First-principles data

HSE06-D3(BJ)//r2SCAN+rVV10 run on otherwise clean silicon (001)-(2×1) surface, reaction PHC(CH3)3* → PH* + H* + CH2C(CH3)2(g) (β-hydride elimination; the group's β H atom goes to a surface Si atom that is three or more bonds from its site) at the two atoms of one dimer (Si-PHC(CH3)3 and Si-H), 2.36 nm² cell (remark: not checked against measurements; the surface rearranged as it relaxed) finished: reaction energy to the separated products = 0.93 eV, surface reaction energy excluding product desorption = 0.45 eV, desorption energy E_des (gaseous product) = 0.48 eV
r2SCAN+rVV10 with HSE06 band edges run on romarchite (stannous oxide), antimony substituting for tin, in the growth that favours it most, with chemical potentials relative to the elements of -0.02 eV for Sb and 0 eV for Sn (remark: an unsure finite-size correction; not checked against measurements) finished: charge-state +1 formation energy (E_F at the VB maximum) = 0.80 eV, midgap formation energy = 0.94 eV
transition-state theory on rev-vdW-DF2//r2SCAN+rVV10 run on otherwise bare Si(001)-2×1 surface with a full top layer of Ge atoms, reaction PH3(g) → PH2* + H* (dissociative adsorption) at the two atoms of one dimer (bare Ge and bare Ge), 2.36 nm² cell (remark: r2SCAN+rVV10 missed its lab check on barriers) finished: lg(r/s⁻¹) per free surface site, gas → TS, 1 Torr, 400 °C = 1.9, lg(r/s⁻¹) per free surface site, gas → TS, 1 Torr, 600 °C = 2.0, lg(r/s⁻¹) per free surface site, gas → TS, 1 Torr, 800 °C = 2.2, lg(r/s⁻¹) per free surface site, gas → TS, 1 Torr, 1000 °C = 2.3, log10(k/s⁻¹) from the adsorbed state at 400 °C = 6.2, log10(k/s⁻¹) from the adsorbed state at 600 °C = 7.6
r2SCAN+rVV10 run on bare TiN(100), reaction [C4H3S]* + Ru(tmm)(CO)3 → [C4H3S]Ru(tmm)(CO)2* + CO (Ru(tmm)(CO)3 = tricarbonyl(trimethylenemethane)ruthenium) at a full inhibitor layer of thiophene (bound by thiophene → C4H3S* + ½ H2; 3.9 per nm²), less one molecule per cell,, 1.78 nm² cell (remark: an unconfirmed saddle) finished: Ru–S distance between the reacting atoms in the transition state = 3.07 Å, Ru–C distance between the reacting atoms in the transition state = 2.81 Å